Computed values

Within r2SCAN+rVV10, the band of the Hf-O stretch of O bonded to C and Hf (mixed with the skeletal bend at O bonded to C and Hf; one mode per cell) at the reacting site after the step O-HfCl3* + glycol → O-HfCl2(OCH2CH2OH)* + HCl (earlier: HfCl4 binds at O-H and loses Cl as HCl) on α-cristobalite SiO2(101) with a single-silanol density of 4.9 nm⁻² (supercell cross-section 1.6 nm²) (remark: such values missed their lab check in r2SCAN+rVV10; the product may have lower forms) is found to have a harmonic wavenumber of 536 cm-1 and a harmonic wavenumber with D in place of H of 512 cm-1.